C14H10O4S2 (C2/c); r2SCAN+rVV10; electron density of states mass 5.4 m_e; effective density of conduction states at 300 K 3.2e+20 per cm³; distance to the next conduction band 0.00 eV; hole mass 2.7 m_e; hole density of states mass 5.2 m_e; effective density of valence states at 300 K 3e+20 per cm³
AgBS2O8 (P4/ncc, #130); r²SCAN; electron density of states mass 0.70 m_e; effective density of conduction states at 300 K 1.5e+19 per cm³; distance to the next conduction band 1.03 eV; hole mass 12 m_e; hole density of states mass 23 m_e; effective density of valence states at 300 K 2.8e+21 per cm³
thallium mercury bromide (Tl2HgBr8) (C2/m, #12); r2SCAN+rVV10; electron density of states mass 0.38 m_e; effective density of conduction states at 300 K 5.9e+18 per cm³; distance to the next conduction band 0.40 eV; hole mass 1.8 m_e; hole density of states mass 4.7 m_e; effective density of valence states at 300 K 2.6e+20 per cm³
C6H8MnN2O4S (Cmcm, #63); r2SCAN+rVV10; electron density of states mass 8.3 m_e; effective density of conduction states at 300 K 6e+20 per cm³; distance to the next conduction band of its spin 0.00 eV; hole mass 6.4 m_e; hole density of states mass 5.2 m_e; effective density of valence states at 300 K 2.9e+20 per cm³